Q: What does diffusion Monte Carlo on cohesion (with LDA's fixed nodes) give for Sc2CBrCl (P3m1)?
A: The cohesive energy E_coh from diffusion quantum Monte Carlo is 5.29 eV atom⁻¹.

Q: What does diffusion Monte Carlo on cohesion (with LDA's fixed nodes) give for ScHSe (P-6m2)?
A: The cohesive energy E_coh from diffusion quantum Monte Carlo is 4.30 eV atom⁻¹.

Q: What does diffusion Monte Carlo on cohesion (with LDA's fixed nodes) give for CsSbBr6 (R-3)?
A: The cohesive energy E_coh from diffusion quantum Monte Carlo is 2.43 eV atom⁻¹.

Task: estimate the diffusion Monte Carlo on cohesion (with LDA's fixed nodes) result for B6As (R-3m).
Answer: cohesive energy E_coh from diffusion quantum Monte Carlo 5.82 eV atom⁻¹

Q: What does diffusion Monte Carlo on cohesion (with LDA's fixed nodes) give for Na3ScBr6 (P21/c)?
A: The cohesive energy E_coh from diffusion quantum Monte Carlo is 3.43 eV atom⁻¹.

Q: What does diffusion Monte Carlo on cohesion (with LDA's fixed nodes) give for BrF3 (Cmc21)?
A: The cohesive energy E_coh from diffusion quantum Monte Carlo is 1.73 eV atom⁻¹.

Q: What does diffusion Monte Carlo on cohesion (with LDA's fixed nodes) give for CH3I (Pnma)?
A: The cohesive energy E_coh from diffusion quantum Monte Carlo is 3.35 eV atom⁻¹.

Q: What does diffusion Monte Carlo on cohesion (with LDA's fixed nodes) give for CaCO3·6H2O (C2/c)?
A: The cohesive energy E_coh from diffusion quantum Monte Carlo is 4.06 eV atom⁻¹.

Task: estimate the diffusion Monte Carlo on cohesion (with LDA's fixed nodes) result for Ca2NF (R-3m).
Answer: cohesive energy E_coh from diffusion quantum Monte Carlo 4.53 eV atom⁻¹

Task: estimate the diffusion Monte Carlo on cohesion (with LDA's fixed nodes) result for ordered Cs0.5Rb0.5I (R-3m).
Answer: cohesive energy E_coh from diffusion quantum Monte Carlo 2.87 eV atom⁻¹

Task: estimate the diffusion Monte Carlo on cohesion (with LDA's fixed nodes) result for BaCa2Sb2 (P-3m1).
Answer: cohesive energy E_coh from diffusion quantum Monte Carlo 3.40 eV atom⁻¹

Task: estimate the diffusion Monte Carlo on cohesion (with LDA's fixed nodes) result for Be3P2 (I-42d).
Answer: cohesive energy E_coh from diffusion quantum Monte Carlo 3.64 eV atom⁻¹

Task: estimate the diffusion Monte Carlo on cohesion (with LDA's fixed nodes) result for CsAgO (Cmcm).
Answer: cohesive energy E_coh from diffusion quantum Monte Carlo 2.75 eV atom⁻¹

Task: estimate the diffusion Monte Carlo on cohesion (with LDA's fixed nodes) result for anti-Ruddlesden-Popper Sr4Sb2O.
Answer: cohesive energy E_coh from diffusion quantum Monte Carlo 3.88 eV atom⁻¹

Task: estimate the diffusion Monte Carlo on cohesion (with LDA's fixed nodes) result for Mg2AlSbN4 (Pc).
Answer: cohesive energy E_coh from diffusion quantum Monte Carlo 4.45 eV atom⁻¹

In experiments on Sb2O5 (C2/c), the cohesive energy is 4.2 eV per atom.
Q: What does diffusion Monte Carlo on cohesion (with LDA's fixed nodes) give for Sb2O5 (C2/c)?
A: The cohesive energy E_coh from diffusion quantum Monte Carlo is 4.29 eV atom⁻¹.